First-principles data

When Pd3Ag2 (P4/mmm) is calculated with PBEsol, the average DOS within approximately ±0.2 eV of the Fermi level is 0.826 states/eV per atom.

We ran MS0 on CoPtPdNi5 (P4/mmm) (+1% uniaxial strain along [110]) and found that its average DOS within approximately ±0.2 eV of the Fermi level is 0.901 states/eV per atom, its spin polarization near EF is -61.89 % and its highest spin moment of any atom is 2.018 μ_B.